Computed values

| Formula | Space group | Theory | Remark | Formation energy [eV/atom] |
|---|---|---|---|---|
| Mg6AgGa2 | P-62m | SevenNet-l3i5 (machine-learned potential) | - | -0.14 |
| tetragonal In4C2SSe | I-4 | SOGGA | - | 0.21 |
| tetragonal U2CoC2 | I4/mmm | DFT (PBEsol) | - | -0.17 |
| trigonal HfSn4S4Se6 | P3m1 | rSCAN | doubtful: it includes the strain energy of another functional's geometry | -0.69 |
| monoclinic CaTa2Sb2O11 | Cm | vdW-DF-cx | doubtful: it includes the strain energy of another functional's geometry | -2.16 |
| tetragonal LiAg6Al | P4/mmm | SevenNet-l3i5 (machine-learned potential) | - | -0.11 |
| RhGa2Al6 | P-62m | WC | - | -0.27 |
| Nb3TaO8 | Pmmm | rSCAN | doubtful: it includes the strain energy of another functional's geometry | -2.83 |
| orthorhombic VNi | Pmma | hybrid DFT (HSE06) | doubtful: it includes the strain energy of another functional's geometry | -0.11 |
| Ba2WAlO6 | Fm-3m | optPBE-vdW | - | -2.94 |
| ZnSbP | R3m | DFT-LDA | doubtful: it includes the strain energy of another functional's geometry | 0.15 |
| La2CdZnBi2O2 | P-4m2 | BEEF-vdW | - | -1.66 |
| orthorhombic Co2Cu7Sn3 | Imm2 | DFT (r2SCAN) | - | 0.13 |
| tetragonal HfPd2NiGe2 | P-4m2 | SevenNet-l3i5 (machine-learned potential) | - | -0.51 |
| tetragonal MnFe5Co2 | I4/mmm | DFT (PBEsol) | - | 0.03 |
| rhombohedral Mg2Zn2S3Se | R3m | DFT (PBEsol) | - | -1.06 |
| tetragonal AgHg2AlSe4 | I-42m | PBEsol+D3(BJ) | doubtful: it includes the strain energy of another functional's geometry | -0.30 |
| orthorhombic Lu4AsTe3 | Cmmm | DFT (r2SCAN) | - | -1.43 |
| monoclinic In5Ga3Se8 | Pm | DFT (PBEsol) | - | -0.46 |
| tetragonal ScTiNi2 | P4/mmm | DFT (PBEsol) | - | -0.45 |
| orthorhombic BaAu2GeS2Se2 | P21212 | rSCAN | doubtful: it includes the strain energy of another functional's geometry | -0.83 |
| trigonal TlGeBiI6 | P312 | DFT (r2SCAN) | - | -0.65 |
| trigonal Nb3Ti2Se7Te3 | P3m1 | rev-vdW-DF2 | - | -0.84 |
| RbPbIBr2 | Cmc21 | DFT (r2SCAN) | - | -1.49 |
| tetragonal Zr2FeCo | P4/mmm | DFT-LDA | doubtful: it includes the strain energy of another functional's geometry | -0.29 |
| Cu4HgSn | C2/m | BEEF-vdW | doubtful: it includes the strain energy of another functional's geometry | 0.18 |
| trigonal Zr3TaGa2 | P-3m1 | DFT (r2SCAN) | - | -0.44 |
| MnIr2Al4 | R-3m | SevenNet-0 (machine-learned potential) | - | -0.73 |
| tetragonal Li5PTe | P4/mmm | RPA@r²SCAN | - | -0.89 |
| tetragonal K2LaReN4 | I-4 | DFT (PBEsol) | - | -0.66 |
| Al5N2Sb3 | Cm | DFT (r2SCAN) | - | -0.44 |
| orthorhombic HfZr3SiC2 | Cmcm | r²SCAN+SOC | doubtful: it includes the strain energy of another functional's geometry | -0.93 |